Calculated properties

When gaseous Sc(SH)3 (name: tris(sulfanyl)scandium) is calculated with binary-encounter-Bethe (BEB) theory on G0W0 levels//ωB97X-D3(BJ) (remark: not checked against measurements), the total electron-impact ionization cross section at 100 eV is 15.5 Å², the total electron-impact ionization cross section at 200 eV is 11.6 Å², the total electron-impact ionization cross section at 500 eV is 6.53 Å² and the total electron-impact ionization cross section at 1000 eV is 3.89 Å².
We ran DFT-r2SCAN on a Mg–F defect pair (Mg_Si–F_i) in 4H-SiC (4H polytype, charge 0, Cs symmetry, local vibrational mode: the 3rd highest of 6, in a phonon gap) (remark: its lab check passed, but had no case like this) and found that its harmonic wavenumber is 710 cm-1 and its harmonic wavenumber (²⁶Mg in place of ²⁴Mg at the defect's Mg) is 707 cm-1.
When a shorted capacitor of polar (Pca21) Hf0.5Zr0.5O2 (001) between Mo(110) electrodes (8 cation planes thick, ordered alloy, bcc Mo strained to fit the film, abrupt single-domain model, polarization counted from cubic fluorite, polarized from bottom to top, with one added O atom in the top electrode, one per 79 Å², neutral cell) is calculated with PBEsol on r²SCAN+rVV10 geometries (remark: not checked against measurements), the formation energy of the added O (relative to O2 at 0 K, uncorrected) is -2.02 eV.
When a vacancy of Sb next to interstitial H in zinc-blende GaSb (F-43m) (charge +2, C3v symmetry, local vibrational mode: the highest of 2, mainly a stretch of Ga-H) is calculated with HSE06 at r²SCAN's lattice, the harmonic wavenumber (64-site cell, one k-point) is 1732 cm-1.
We ran DFT-r2SCAN on a Ga atom (bonded to 4 O; 3.47 Å from the defect) at an O vacancy holding two H (charge +2; as one H on metal and a hydroxyl; the missing O was bonded to 2 Ga and 1 Zn; nearest metals Ga at 1.9 Å, Ga at 1.9 Å, Ga at 3.5 Å, Zn at 3.8 Å and Ga at 3.8 Å) in amorphous gallium zinc oxide with an atomic Ga:Zn ratio of 1:1 (remark: not checked against measurements; a learned potential made the glass; includes a lasting rearrangement of the glass; without the cell's charged background, about 0.2 eV higher per unit of positive charge; with the core hole its sign may differ) and found that its initial-state Ga 1s binding-energy shift (relative to its element's mean in the defect-free film) is 0.05 eV and its initial-state Ga 1s binding-energy shift (relative to the same atom without the defect) is 0.20 eV.
When a regular near-interface Si–Si bond in SiO2/Si0.5Ge0.5(001) (Si0.5Ge0.5 pseudomorphic to Si) (1.5 Å into the Si0.5Ge0.5 from interface 1, at a site bonded to 1 Ge + 1 O + 2 Si) is calculated with DFT-HSE06 (remark: one site in one model), the net spin moment (charge state -1) is 1 μB, the shortest distance across the site, Si-Si (charge state -1) is 2.28 Å and the largest Hirshfeld spin of one atom, on Ge (charge state -1) is 0.16 μB.
We ran DFT-r2SCAN on hcp-Ru STGB (10-13)[1-210] with Nb solute (Ru substitutional site, 2.3 Å off the boundary plane, 1 solute/0.67 nm²) (remark: this method missed its lab check) and found that its segregation energy from a substitutional site in bulk Ru (negative if bound) is -0.15 eV.
When H_i near the interfaces of Hf0.5Zr0.5O2 with a SiO2 interlayer on Si(001) (within the amorphous SiO2 layer, 1.3 Å from its boundary with the upper (001) face of Si (interface 1), q = +1: bound to 1 Si, q = -1: bound to 1 Si) is calculated with DFT-HSE06 (remark: one site in one model; its rebonding leaves an atom further out short of a bond; not converged with the cell's size; its depth differs with its charge; this method missed its lab check), the transition level above valence band of Si (0/-1) is 0.58 eV, the transition level below conduction band of Si (0/-1) is 0.55 eV, the transition level above valence band of amorphous SiO2 (0/-1) is 4.45 eV, the transition level below conduction band of amorphous SiO2 (0/-1) is 3.03 eV, the transition level above valence band of amorphous Hf0.5Zr0.5O2 (0/-1) is 3.68 eV and the transition level below conduction band of amorphous Hf0.5Zr0.5O2 (0/-1) is 1.62 eV.
When an ordered monolayer of the carboxylic acid C13H26O2 (R-COOH → RCOO* + ½ H2, R = dodecyl) on bare (111)-oriented aluminum surface is calculated with rev-vdW-DF2 (remark: this kind of calculation missed its lab check), the packing density with the lowest energy per molecule (out of 3.63, 4.15 and 4.84) is 4.15 molecules/nm².
When the band of the in-plane vibration of H bonded to three Mo (the lower in wavenumber of 2 such; one mode per cell) at the reacting site after the step H2S → SH* + H* (H2S dissociates at a bond to H) on Mo(110), with half a layer of O in threefold hollows (2×1) (1.1 nm² cell) is calculated with rev-vdW-DF2 (remark: not checked against measurements; the product may have lower forms), the infrared intensity (per cell, field normal to the surface) is 0.1 km/mol.
When the gas-phase protonolysis TS for Ga(CH3)3 + (CH3)2NNH2 → Ga(CH3N(CH3)NH)(CH3)2 + CH4 (on the singlet surface) is calculated with ωB97X-D3(BJ), the magnitude of the imaginary frequency is 1544 cm-1, the Ga-H distance (additional bond between the two reactants) is 1.86 Å, the Ga-H Mayer bond order (additional bond between the two reactants) is 0.14 and the total Hirshfeld charge on the first reactant's atoms is 0.00 e.
When Al(CH3CH(CH2)CH3)3F(a) → Al(CH3CH(CH2)CH3)2F(a) + CH3CH(CH2)CH3(a) on Al-terminated D0_23-type ZrAl3(110) is calculated with rev-vdW-DF2 (remark: this method puts whole depositions too far uphill), the reaction energy (each species adsorbed separately) is -0.32 eV.
We ran DFT-r2SCAN on a substitutional Co impurity at the La site (Co_La) in hexagonal La2O3 (P-3m1, trigonal) (total magnetization (μB): 5 for q = +3, 6 for q = +2) (remark: the same atoms are lower as another defect; may be a broken-symmetry spin state; the spin is unsure; one charge would lose its carrier to a band; such values missed their lab check) and found that its effective phonon energy (charge +3, along the +3/+2 configuration coordinate) is 13 meV, its relaxation energy (charge +2, from the geometry of charge +3) is 0.76 eV, its Huang Rhys factor (charge +2, from the geometry of charge +3) is 32, its effective phonon energy (charge +2, along the +3/+2 configuration coordinate) is 17 meV and its emission width at 0 K (electron capture at charge +3) is 0.35 eV.
We ran r²SCAN+rVV10 on the reaction O-H* + O-Sn(NMe2)3* → (O)2Sn(NMe2)2* + HNMe2 (later ligand exchange; following O-H* + Sn(NMe2)4 → O-Sn(NMe2)3* + HNMe2; the grafted Sn is bonded to two O of the surface) on m-HfO2(-111) surface with mixed hydroxylation, 2.3 bridging and 2.3 terminal OH per nm² (surface cell area 1.31 nm²) (remark: not checked against measurements) and found that its reaction energy (to the separated products, at the best site found) is 1.68 eV and its reaction energy (to the adsorbed products, before desorption) is 0.73 eV.
We ran PBE0-D3(BJ)//ωB97X-D3(BJ) on the gas-phase dissociative ionization e⁻ + Y(OH)(OiPr)2 → Y(OH)(OiPr)⁺ + OiPr + 2 e⁻ (remark: not checked against measurements) and found that its thermochemical threshold energy at 0 K is 10.07 eV.
We ran harmonic transition-state theory on RPBE//rev-vdW-DF2 on N2H4* → 2 NH2* on acac-precovered Ir(111) (1.9 acac/nm²) (1.61 nm² cell, acac: acetylacetonate) (remark: any barrier to entering the layer is left out) and found that its log10 of the reaction probability per collision from the gas (300 °C, if the layer doesn't block it) is -0.9.
When the reaction TiCl4 → TiCl3* + Cl* (dissociative adsorption) on bare Ti(0001) facet (surface cell area 1.19 nm²) is calculated with RPBE//r²SCAN+rVV10 (remark: not checked against measurements; its electronic state is in doubt; other bonds change too; r2SCAN+rVV10's magnetism here may be an artefact), the reaction energy (from the separated reactants to the product) is -3.68 eV.
When diffusion of interstitial C in Ta4N5 (I4/m, tetragonal) (via kick-out of N by C, along the fastest direction [001], p(CH4) = p(H2) = 1 bar, assuming a dilute solution and no compound formation) is calculated with PBEsol + harmonic transition-state theory on rescaled r²SCAN geometries and vibrations (remark: not checked against measurements), the log10 of the permeability in atoms/(m s) (100 °C) is -69.8, the log10 of the permeability in atoms/(m s) (400 °C) is -26.3 and the log10 of the permeability in atoms/(m s) (800 °C) is -6.0.
When diffusion of interstitial Br in ZnO (path: the lowest for long-range travel, charge -1) is calculated with DFT-r2SCAN (remark: not checked against measurements), the migration barrier is 0.81 eV.
We ran r²SCAN+rVV10 on layered hexagonal (held flat) AlN with Zn on 16.7% of the cation sites and Ti on 16.7% of the cation sites (clamped to the wurtzite phase's (0001) plane at -2% biaxial strain, one quasi-random Al32Zn8Ti8N48 cell) and found that its effective coordination number of Al is 3.3, its mean bond length of Al is 1.787 Å, its effective coordination number of Zn is 3.2, its mean bond length of Zn is 1.874 Å, its effective coordination number of Ti is 3.5 and its mean bond length of Ti is 1.856 Å.
We ran r²SCAN+rVV10//rev-vdW-DF2 on atomic hydrogen on the Si-terminated (011) surface of PtSi (lattice axes b < a < c), precovered with 5.1 H atoms per nm² (1.58 nm² surface supercell) (remark: the same calculation in rev-vdW-DF2 missed its lab check on clean surfaces) and found that its formation energy (against H2(g)) is 0.00 eV and its change in adsorption energy from the clean surface (positive if weaker) is 0.81 eV.
When an ordered monolayer of the alcohol C18H38O (R-OH → RO* + H*, R = octadecyl, H* on a surface anion) on bare rutile SnO2(110) (4.66 molecules per nm², 2 per cell) is calculated with BEEF-vdW on rev-vdW-DF2 geometries (remark: this kind of calculation missed its lab check; sensitive to the slab's thickness; such changes were mostly too negative; protons moved, so the layer isn't quite the equation's product), the change in work function on coating (the step in the vacuum level, with no band bending) is -2.12 eV.
When the reaction Al(N(CH3)2)2(Me-amd)* → Al(N(CH3)2)2* + Me-amd* on Al/Cu-terminated θ-CuAl2(101) (Me-amd: N,N'-dimethylacetamidinate) is calculated with harmonic transition-state theory on rev-vdW-DF2 (remark: this method missed its lab check on barriers; the surface itself rearranges), the log10 of the forward rate constant in s⁻¹ (200 °C) is 8.7, the log10 of the forward rate constant in s⁻¹ (300 °C) is 9.7, the log10 of the forward rate constant in s⁻¹ (400 °C) is 10.4, the log10 of the backward rate constant in s⁻¹ (300 °C, per site at unit coverages) is 9.7 and the log10 of the reaction probability per collision from the gas (300 °C) is 0.0.
We ran RPBE on r²SCAN+rVV10 geometries on one Zr atom on free-standing monolayer InSe with one Se vacancy in the upper face (remark: not checked against measurements; from below, a trap on the path costs more to leave; leaving the opening costs more) and found that its barrier to pass through the sheet from where it lands (from above) is 0.76 eV and its barrier to pass through the sheet from where it lands (from below) is 0.92 eV.
When an Al–Cl defect pair (Al_Zr–Cl_O) in m-ZrO2 (charge -1, spin 1/2, on the O site with 3 Zr at a mean 2.09 Å, about C1 symmetry, nucleus: O with 4 Zr at 2.12 to 2.30 Å, 2.12 Å from the atom with the most spin) is calculated with r²SCAN on HSE06 geometries (remark: in a test radical the isotropic part was over 25% off the all-electron value), the isotropic ¹⁷O hyperfine coupling a is -3.24 MHz and the axial ¹⁷O hyperfine coupling b (A∥ = a + 2b) is -6.12 MHz.
We ran B3LYP-D4/C-PCM on the first intermediate in the aqueous cleavage of the Si-O bond of SiF3-OGa(OH)2(H2O) (a cluster model of a silicate of Ga) by HF with H3O⁺ (3 further explicit waters, etchant at 1 mol/L, its parts already together, associative path; at this point: adduct) and found that its Si-O distance (bond to the leaving group) is 1.609 Å.
We ran rev-vdW-DF2 on SiH2I adsorbate on RuSi(110) in the CsCl structure, terminated by both Ru and Si, carrying 12.3 preadsorbed F per nm² (0.97 nm² surface supercell) (remark: the surface itself rearranges; the layer rearranges into a lower form than its reference; an adsorbed state may be short-lived; the layer has a lower arrangement that the search missed; may include a further rebuilding of the surface) and found that its shortest bond from adsorbate Si to surface Ru is 2.33 Å, its shortest bond from adsorbate Si to surface Si is 2.60 Å, its shortest bond from adsorbate H to surface Ru is 1.64 Å, its shortest bond from adsorbate I to surface Ru is 2.92 Å, its shortest bond from adsorbate I to surface Si is 2.95 Å and its longest Si-H bond length within the adsorbate is 1.90 Å.
We ran ωB97X-D3(BJ) on the transition state of the gas-phase protolysis TaHCp2(OH)2 + H2O → TaCp2(OH)3 + H2 (singlet path) and found that its Ta-H distance (breaking bond) is 2.02 Å, its Ta-H Mayer bond order (breaking bond) is 0.44, its H-O distance (breaking bond) is 1.30 Å, its H-O Mayer bond order (breaking bond) is 0.34, its Ta-O distance (forming bond) is 2.20 Å and its Ta-O Mayer bond order (forming bond) is 0.56.
When ZrS2 (P-3m1, trigonal) (1T polytype, shearing of (0001) planes in the [-1100] direction, other stresses allowed to relax) is calculated with rev-vdW-DF2 (remark: the indices depend on the axes' setting, which may be turned 180° about c from the usual one), the true shear stress (at 1.4% shear strain) is 0.15 GPa, the true shear stress (at 3.5% shear strain) is 0.39 GPa, the true shear stress (at 7% shear strain) is 0.72 GPa, the true shear stress (at 10.5% shear strain) is 0.89 GPa, the true shear stress (at 12.2% shear strain) is 0.90 GPa and the true shear stress (at 14% shear strain) is 0.89 GPa.
We ran LAK ΔSCF on r²SCAN geometries on an O atom (neighbours Zn at 1.95 Å (which has 4 O), Ga at 1.96 Å (3 O), Zn at 1.98 Å (4 O), In at 2.21 Å (5 O); 3.21 Å from the defect) at an O vacancy (charge 0; the missing O was bonded to 1 Ga and 2 Zn; nearest metals Zn at 1.3 Å, Ga at 1.6 Å, Ga at 2.8 Å, Zn at 2.9 Å and Zn at 3.4 Å) in amorphous phase of In-Ga-Zn-O with 1:3:6 cation stoichiometry (remark: not checked against measurements; a learned potential made the glass) and found that its core-level O 1s binding-energy shift (relative to its element's mean in the defect-free film) is 0.02 eV.
We ran HSE06 ΔSCF on r²SCAN+rVV10 geometries on an N atom (bonded to 2 C and Hf, and to In of the surface; one of 2 alike) of intact adsorbed Hf(NEtMe)4 on clean bixbyite In2O3(111) surface (adsorption density 0.56 nm⁻²) (remark: not checked against measurements) and found that its core-level N 1s binding-energy shift (relative to N bonded to 2 C and Hf in gaseous Hf(NEtMe)4) is 0.72 eV.
We ran DFT-HSE06 on a Si vacancy near the interface of SiO2 on 4H-SiC(11-20) (3.8 Å into the 4H-SiC from interface 1, at a site bonded to 4 C, Fermi level at the VBM of 4H-SiC, against Si) (remark: one site in one model; the defect moves or rebonds away from this site; not checked against measurements) and found that its formation energy (charge +2) is 4.07 eV, its formation energy (charge +1) is 5.21 eV and its formation energy (charge 0) is 7.24 eV.